Simulation summary

Formula	Symmetry	Theory	Result
Cu2PuO2(PO4)2	C2/m	r²SCAN	shortest P–O bond length 1.51 angstrom; shortest Pu–O bond length 1.76 angstrom; shortest Cu–O bond length 1.95 angstrom
NaNp2F8	P-1	r²SCAN	shortest Np–F bond length 2.28 angstrom; shortest Na–F bond length 2.31 angstrom
Pd2InSb	P-6m2	r²SCAN	shortest Pd–Sb bond length 2.73 angstrom; shortest Pd–In bond length 2.75 angstrom
NaInSnSe4	I-4	r2SCAN+rVV10	shortest Sn–Se bond length 2.54 angstrom; shortest In–Se bond length 2.59 angstrom; shortest Na–Se bond length 2.88 angstrom
Na2CaEuF8	I-4m2	r²SCAN	shortest Eu–F bond length 2.26 angstrom; shortest Ca–F bond length 2.34 angstrom; shortest Na–F bond length 2.39 angstrom
La2GdMg3Pt2Au	Amm2	r²SCAN	shortest Mg–Au bond length 2.75 angstrom; shortest Mg–Pt bond length 2.91 angstrom; shortest Gd–Pt bond length 3.06 angstrom; shortest La–Pt bond length 3.10 angstrom
Ba2SrPbSe4	P2/m	r2SCAN+rVV10	shortest Pb–Se bond length 3.14 angstrom; shortest Sr–Se bond length 3.14 angstrom; shortest Ba–Se bond length 3.26 angstrom
Pd6InAl	P4/mmm	r²SCAN	shortest Pd–Al bond length 2.72 angstrom; nearest-neighbour Pd–Pd distance 2.72 angstrom; shortest Pd–In bond length 2.79 angstrom